Calculated properties

Compound & Space group & Method & Result \\
\hline
orthorhombic Cu₂SnSeS₂ (100) surface & #36 & r2SCAN & IP 4.9 eV \\
trigonal SrMgO₂ & #152 & r2SCAN & average volume per atom 15 A^3/atom \\